Calculated properties

TPSS run on HfTi₃H₈ [I4/mmm, #139] (remark: doubtful: it includes the strain energy of another functional's geometry) finished: ΔH_mix relative to TiH₂ (I4/mmm) and HfH₂ (I4/mmm) = 2.548 meV atom⁻¹